First-principles data

Pm-3m BaMoO3(100) on Pnma SrHfO3(010); r²SCAN+rVV10 with HSE06 band edges (remark: this method failed a lab check: a barrier's change between two metals on one substrate); n-SBH 1.96 eV; p-SBH 3.78 eV
NbGe2(10-10) on ZnSe(110); r²SCAN+rVV10 (remark: this method failed a lab check: work of separation); work per unit area to separate the interface into two free surfaces 1.14 J/m2
TaN-terminated ε-TaN-type TaN(11−21) covered by Ru(0001); r²SCAN+rVV10; reversible work per unit area to separate the interface into two free surfaces 3.82 J/m2; min(W_sep, 2γ_metal) 3.82 J/m2; angle of contact 79.8 deg; interfacial distance 2.02 Å
NaBr(100) on AlGaAs2(001) [zincblende (100)], coincidence cell 2; r²SCAN+rVV10; work per unit area to separate the interface into two free surfaces 0.415 J/m2; shortest interfacial contact distance 3.04 Å; interfacial dipole energy -0.601 eV